Calculated properties

Q: What does r²SCAN+rVV10 give for the (110) surface of MgCd2ZnTe4 [I-4] (ending in CdZnTe2 over Te, from the bulk band edges)?
A: The ionization energy is 5.73 eV.

Q: What does r²SCAN+rVV10 give for AgInSeS (0 1 0) [Cc] (terminated by InSeS over Ag, from the bulk band edges)?
A: The ionization energy is 5.78 eV.